fluorinated β-phase Ga2O3(010) with 11.6 F per square nanometre, ligand transfer F* + TiCl4 → Cl* + TiFCl3, which hands Cl to a top Ga atom (originally bonded to 3 F and 2 O; already with 1 Cl in place of as many F), lateral cell area of 1.37 nm²; rev-vdW-DF2//r2SCAN+rVV10 (remark: not checked against measurements; the ligand ends on another atom; the surface is metastable, as it has a lower form); energy change of reaction, separated reactants to products after desorption -0.54 eV; product desorption energy 0.37 eV
gas-phase reaction SiH3N(C(CH3)(NCH3))(CH3) → SiH3N(C(CH3)(N))(CH3) + CH3; ωB97M-V//PBE0-D3(BJ) (remark: not checked against measurements); ΔrH(298 K) 329.4 kJ mol⁻¹